Calculated properties

crystal & symmetry & case & theory & remark & result \\
\hline
amorphous Si2N2O with 1.7 NH2, 3.4 OH and 3.4 NH per nm² & - & reaction O-H* + Hf(NMe2)4 → O-Hf(NMe2)3* + HNMe2 (with further changes of bonds; Hf(NMe2)4 = tetrakis(dimethylamido)hafnium), 1.18 nm² cell, gas at 10 Pa & transition-state theory on rev-vdW-DF2//r2SCAN+rVV10 & this method missed its lab check on sticking probabilities; crowded by its periodic images; its edge-sharing tetrahedra may be unusually reactive; one patch of a glass that a learned potential made; other bonds change too; the adsorbed molecule has a nearly broken bond; the slab has a lower form; with estimated vibrations & log10 of the net rate per site in s⁻¹, ignoring competing reactions (150 °C) 1.7; log10 of the net rate per site in s⁻¹, ignoring competing reactions (250 °C) -0.4; log10 of the net rate per site in s⁻¹, ignoring competing reactions (350 °C) -1.8; log10 of the net rate per site in s⁻¹, ignoring competing reactions (450 °C) -2.8 \\
amorphous ternary oxide containing indium and gallium in a mole ratio of 1 to 1 & - & Ga atom (neighbours O at 1.84, 1.84 and 1.87 Å; H at 1.55 Å; nearest metal Ga at 3.11 Å; 1.55 Å from the defect) at interstitial H (charge -1; as H on metal; nearest metals Ga at 1.5 Å, In at 1.9 Å, In at 3.1 Å, Ga at 3.2 Å and Ga at 3.2 Å) & LAK ΔSCF on r2SCAN geometries & not checked against measurements; a learned potential made the glass; usually not the lowest form at this charge; without the cell's charged background, about 0.2 eV higher per unit of positive charge & core-level Ga 2p binding-energy shift (relative to its element's mean in the defect-free film) -0.26 eV \\
Al$_3$Sc (scandium trialuminide) & Pm$\bar{3}$m & B in an interstitial position, p(B$_2$H$_6$) = p(H$_2$) = 1 bar, assuming no compound formation & r2SCAN & not checked against measurements & log10 of the solubility in B atoms per host atom (100 °C) -15.2; log10 of the solubility in B atoms per host atom (400 °C) -6.2 \\
4H-silicon carbide & - & Si-site As paired with a C self-interstitial, 4H polytype, charge 0, spin 1/2, on the hexagonal site of Si, about Cs symmetry, nucleus: As with 4 C at 1.77 to 1.93 Å, part of the defect, 1.77 Å from the atom with the most spin & r2SCAN on HSE06 geometries & the isotropic part lacks core polarization; in a test radical the isotropic part was over 25% off the all-electron value & isotropic ⁷⁵As hyperfine coupling a -51.3 MHz; axial ⁷⁵As hyperfine coupling b (A∥ = a + 2b) -5.36 MHz \\
a-InGaZnO (In:Ga:Zn = 10:1:1) & - & In atom (bonded to 6 O at 2.10 to 2.43 Å), no defects, quench #3 & r2SCAN with semicore states & such values missed their lab check, which had only other elements; a learned potential made the glass & quadrupole coupling C_Q of ¹¹⁵In 274 MHz \\
InMe3 adsorbed on fluorinated α-Al2O3(0001), with 15.3 bridging F per nm² & - & coverage 0.73 per nm², intact & ωB97M-V//r2SCAN+rVV10 & not checked against measurements & adsorption energy (negative if bound) -0.47 eV \\
an adlayer of CHC on Al-terminated RuAl(100) & - & 1.07 nm² cell & r2SCAN+rVV10//rev-vdW-DF2 & not checked against measurements & mean formation energy per adsorbate (0.9 per nm², against CH4(g) and H2(g)) 3.90 eV; mean formation energy per adsorbate (1.9 per nm², against CH4(g) and H2(g)) 3.89 eV; mean formation energy per adsorbate (3.7 per nm², against CH4(g) and H2(g)) 3.87 eV; mean formation energy per adsorbate (5.6 per nm², against CH4(g) and H2(g)) 3.87 eV; mean formation energy per adsorbate (7.4 per nm², against CH4(g) and H2(g)) 3.89 eV; mean formation energy per adsorbate (8.4 per nm², against CH4(g) and H2(g)) 3.92 eV \\
eta-MgZn$_2$ & P6$_3$/mmc & at the r2SCAN equilibrium geometry & HSE06 & - & mean Fermi velocity 9.77 ×10⁵ m/s \\
amorphous In-Ga-Zn oxide (In:Ga:Zn = 2:2:1) & - & H atom (neighbours Zn at 1.66 Å (which has 4 O), Ga at 1.92 Å (4 O); nearest O at 2.10 and 2.51 Å) with the most spin in its sphere at interstitial H (charge 0; as H on metal; nearest metals Zn at 1.7 Å, Ga at 1.9 Å, In at 2.9 Å, Ga at 3.1 Å and In at 3.1 Å) & r2SCAN & a learned potential made the glass; the structure isn't a minimum in HSE06; this form is never the stable one in HSE06 & isotropic ¹H hyperfine coupling 638 MHz; principal ¹H hyperfine value (smallest in size) 635 MHz; principal ¹H hyperfine value (middle in size) 638 MHz; principal ¹H hyperfine value (largest in size) 643 MHz \\
gas-phase dissociative electron attachment e⁻ + SnMe(SiH3) → Sn(SiH3)⁻ + CH3 & - & - & CCSD(T)//ωB97X-D3(BJ) & not checked against measurements & thermochemical threshold energy at 0 K 0.70 eV \\
gas-phase reaction TiF3 → TiF2 + F & - & - & PBE0-D3(BJ) & - & Ti-F distance to the leaving ligand in the reactant 1.770 Å; total Wiberg-Mayer bond order to the leaving ligand 0.83; relaxed force constant of the bond that breaks 420 N/m; Bader charge on the leaving ligand in the reactant -0.68 e; electronic dissociation energy to unrelaxed fragments 614 kJ/mol \\
the gas-phase dissociation SnF4(NMe3) → SnF4 + NMe3 & - & - & PBE0-D3(BJ)//ωB97X-D3(BJ) & not checked against measurements & bond dissociation energy at 0 K 1.42 eV \\
gaseous AlBr3(NCMe)⁺ & - & doublet, cation of: (acetonitrile)tribromoaluminium & ωB97X-D3(BJ) & - & largest Br-Al-N angle 111 degrees \\
loss of one H atom from adsorbed CH$_2$CHC to the Ru(0001) surface, leaving CHCHC* and H* & - & - & harmonic transition-state theory on rev-vdW-DF2 & this method missed its lab check on barriers & log10 of the forward rate constant in s⁻¹ (200 °C) 10.7; log10 of the forward rate constant in s⁻¹ (300 °C) 11.1; log10 of the forward rate constant in s⁻¹ (400 °C) 11.4; log10 of the backward rate constant in s⁻¹ (300 °C, per site at unit coverages) 8.2 \\
polar orthorhombic (Pca21) ZrO2 with Ce on 12.5% of the cation sites & - & stress-free, one quasi-random Zr28Ce4O64 cell & LDA & not checked against measurements & Hill bulk modulus 224 GPa; Hill shear modulus 100 GPa \\
InAs (F-43m) with Mg on 3.7% of the In sites (6.6×10²⁰ cm⁻³) & - & periodic array of neutral dopants, at the undoped r2SCAN+rVV10 lattice, no spin-orbit coupling & TASK on r2SCAN geometries & not checked against measurements & Fermi level below the valence band edge 0.199 eV; Fermi level below the conduction band edge 0.940 eV \\
amorphous In-Ga-Zn oxide (In:Ga:Zn = 4:2:3) & - & In atom (neighbours O at 2.07, 2.09, 2.14, 2.24 and 2.28 Å; nearest metal In at 3.23 Å; 2.23 Å from the defect) at an O vacancy holding one H (charge 0; as H on metal; the missing O was bonded to 1 In, 1 Ga and 2 Zn; nearest metals In at 1.7 Å, In at 2.2 Å, In at 2.3 Å, Zn at 2.9 Å and Ga at 3.4 Å) & LAK on r2SCAN geometries & a learned potential made the glass; this form is never the stable one in HSE06 & net s spin on the atom (in its PAW sphere) 0.000 electrons; net p spin on the atom (in its PAW sphere) 0.004 electrons; net d spin on the atom (in its PAW sphere) 0.007 electrons \\
solid Zn(C8H14NO2)2 (C8H14NO2 has SMILES CCCN=C(C)C=C([O-])OC) & - & molecular crystal, sp. gr. P$\bar{1}$, Z(primitive) = 2 & rev-vdW-DF2 & - & mean Zn-O bond length 2.015 Å; mean Zn-N bond length 1.976 Å; shortest intermolecular C-H contact 2.65 Å; shortest intermolecular H-H contact 2.15 Å; shortest intermolecular O-H contact 2.52 Å; shortest intermolecular Zn-C contact 4.13 Å \\
gas-phase dissociative ionization e⁻ + SbH2Me → SbHMe + H⁺ + 2 e⁻ & - & - & r2SCAN-D4//ωB97X-D3(BJ) & not checked against measurements & thermochemical threshold energy at 0 K 16.33 eV \\
Mo(110) with an adatom & - & reaction Mo(CO)6* → Mo(CO)6(g) at the added Mo atom (originally bonded to 4 Mo), 1.75 nm² cell & rev-vdW-DF2//r2SCAN+rVV10 & not checked against measurements; a state may be metastable & desorption energy of the etch product 4.87 eV \\
LuRhIn & Pnma & after r2SCAN structural relaxation, unit cell with b < a < c & PBEsol & - & mean Fermi velocity 5.09 ×10⁵ m/s \\
InGaZnO$_4$ (amorphous, low density, 5.24 g/cm³) & - & Ga atom (bonded to 4 O; 2.92 Å from the defect) at interstitial H (charge +1; as a hydroxyl; nearest metals Ga at 2.5 Å, Ga at 2.6 Å, Zn at 2.6 Å, In at 2.7 Å and Ga at 2.9 Å) & HSE06 on r2SCAN geometries & such values missed their lab check; a learned potential made the glass & quadrupole coupling C_Q of ⁷¹Ga 17.8 MHz \\
reaction [Sn(H$_2$O)$_5$]²⁺ ⇌ [Sn(OH)(H$_2$O)$_3$]⁺ + H$_2$O + H⁺ in aqueous solution & - & - & LC-ωPBE-D3(BJ)/SMD//B3LYP-D4 with no outer waters and a literature proton hydration energy & the same calculation in ωB97M-V/SMD missed its lab check; the method's mean absolute error on like measurements is 4.1 log units & pKa at 25 °C -1.0 \\
gaseous NFCl & - & name: chlorofluoronitrogen & ωB97M-V//ωB97X-D3(BJ) & not checked against measurements & vertical ionization energy 10.96 eV; adiabatic ionization energy 10.65 eV; vertical electron affinity 1.15 eV \\
the reaction SiCl* → Cl* + Si* on Rh(211) precovered with 23.4 Si per nm² & - & 1.07 nm² cell & RPBE//rev-vdW-DF2 & the surface itself rearranges; the layer rearranges into a lower form than its reference; an adsorbed state may be short-lived; the layer has a lower arrangement that the search missed; the barrier may be far too high, as the path may not begin at the reactant's lowest pose; counts from the reactant's rearranged layer; the top may be too high, as its layer is in a higher form than the reactant's; only an estimate, as no saddle converged & activation barrier from the adsorbed reactant 0.87 eV \\
gas-phase dissociation FeCp(SiH3)(CO)⁻ → FeCp(CO)⁻ + SiH3 & - & - & ωB97M-V//ωB97X-D3(BJ) & not checked against measurements; spin-contaminated & dissociation energy at 0 K 3.00 eV \\
wurtzite-type GaN with calcium substituted on 16.7% and hafnium on 16.7% of the cation sites & - & (0001) film, equibiaxial strain 0%, one SQS realization (Ga$_{32}$Ca$_8$Hf$_8$N$_{48}$), single polarization domain & PBEsol & not checked against measurements & piezoelectric constant e33 1.39 C/m²; piezoelectric constant e31 -0.56 C/m²; piezoelectric constant e15 -0.29 C/m²; piezoelectric constant e31,f of a clamped film -1.28 C/m² \\
NH$_2$/NH-terminated amorphous Si$_3$N$_4$ (4.3 NH$_2$/nm², 4.3 NH/nm²) & - & reaction N-[C4H8O]* + Ru(EtCp)2 → N-Ru(EtCp)* + [C4H8O]EtCp* (Ru(EtCp)2 = bis(ethylcyclopentadienyl)ruthenium) at a full inhibitor layer of butanal (bound by butanal → C4H8O*; 0.9 per nm²), cell footprint 1.16 nm², gas pressure set to 10 Pa & transition-state theory on rev-vdW-DF2//r2SCAN+rVV10 & not checked against measurements; a structure isn't fully relaxed; from a constrained structure, not a true saddle; its edge-sharing tetrahedra may be unusually reactive; one patch of a glass that a learned potential made; the slab has a lower form; with estimated vibrations & log10 of the rate constant of the reaction from the adsorbed state in s⁻¹ (250 °C) -40.8 \\
interstitial hydrogen in amorphous indium gallium zinc oxide (In:Ga:Zn = 5:1:6) & - & -1 charge state, hydroxyl O coordinated to Zn (2.04 Å), Ga (2.15 Å) and In (2.31 Å), H 2.63 Å from its second-nearest O & r2SCAN & a learned potential made the glass; this method's wavenumbers just missed their lab check & harmonic O-H stretch wavenumber 3691 cm-1; O-H bond length 0.967 Å; Bader charge of H 0.55 e \\
Si(111), with one H on each top Si atom & - & band of the antisymmetric deformation of CH3 bonded to C (mixed with the scissor of CH2 bonded to C and N; 7 modes per cell) at the reacting site after the step Si-H* + Hf(NEtMe)4 → Si-Hf(NEtMe)3* + HNEtMe, 1.2 nm² cell & rev-vdW-DF2 & not checked against measurements; the product may have lower forms & infrared intensity (per cell, field normal to the surface) 1.0 km/mol \\
amorphous ternary oxide containing indium and gallium in a mole ratio of 2 to 1 & - & In atom (neighbours O at 2.10, 2.12, 2.13 and 2.23 Å; H at 1.79 Å; nearest metal In at 3.27 Å; 1.79 Å from the defect) at an O vacancy holding one H (charge -1; as H on metal; the missing O was bonded to 2 In and 1 Ga; nearest metals In at 1.8 Å, In at 2.2 Å, Ga at 2.9 Å, Ga at 3.2 Å and Ga at 3.2 Å) & HSE06 on r2SCAN geometries & such values missed their lab check, which had only other elements; a learned potential made the glass; it may ionize in a larger cell; metals trap two of the electrons, and in HSE06 such forms are almost never as stable as charge +1 & quadrupole coupling C_Q of ¹¹⁵In -209 MHz; field-gradient asymmetry η 0.61 \\
splitting of surface-bound SiHF$_2$ into surface-bound SiHF and one fluorine adatom on the silicon/titanium-terminated (131) face of C54 TiSi$_2$ (a-axis shortest, c-axis longest) & - & - & RPBE//rev-vdW-DF2 & not checked against measurements & reaction energy (each species adsorbed separately) -0.45 eV \\